crystal & symmetry & functional & shortest distance from In to another atom [Å] \\
\hline
InCaI$_{3}$ & P2$_{1}$/m, monoclinic & r2SCAN+rVV10 & 3.332 \\
AlInS$_{2}$ & C2/m, monoclinic & r2SCAN+rVV10 & 2.707 \\